Computed values

When the reaction CH3OH* → CH2OH* + H* on Mo(321) precovered with 9.0 CO per nm² (1.11 nm² cell) is calculated with rev-vdW-DF2 (remark: the layer has a lower arrangement that the search missed; the search may have missed a lower arrangement of the layer), the C-H distance in the transition state (breaking bond) is 1.64 Å, the magnitude of the transition state's imaginary frequency (rigid slab) is 1004 cm-1, the net Bader charge on the adsorbate in the transition state is -0.08 e and the zero-point correction to the forward barrier is -0.15 eV.
We ran rev-vdW-DF2 on the reaction Rh(CH2CHCHCH2)(Cp)* → Rh(CH2CHCCH2)(Cp)* + H* on Rh(111) precovered with 10.2 O per nm² (supercell area of 1.57 nm²) and found that its C-H distance in the transition state (breaking bond) is 1.73 Å, its magnitude of the transition state's imaginary frequency (rigid slab) is 736 cm-1, its net Bader charge on the adsorbate in the transition state is 0.39 e and its zero-point correction to the forward barrier is -0.17 eV.
We ran rev-vdW-DF2 on *CHCHCCHCCH + *O → *CHCHCCHCC + *OH on Ir(100) and found that its C-H distance in the transition state (breaking bond) is 1.39 Å, its H-O distance in the transition state (forming bond) is 1.26 Å, its magnitude of the transition state's imaginary frequency (rigid slab) is 1518 cm-1, its net Bader charge on the adsorbate in the transition state is -1.36 e and its zero-point correction to the forward barrier is -0.11 eV.
When the reaction Sc(Me-amd)Cp2* → Sc(CH3NC(CH3)NCH2)Cp2* + H* on Al/Sc-terminated Al3Sc(111) precovered with 6.9 CH3 per nm² (2.03 nm² cell, Me-amd: N,N'-dimethylacetamidinate) is calculated with rev-vdW-DF2, the C-H distance in the transition state (breaking bond) is 1.88 Å, the magnitude of the transition state's imaginary frequency (rigid slab) is 830 cm-1, the net Bader charge on the adsorbate in the transition state is -0.41 e and the zero-point correction to the forward barrier is -0.18 eV.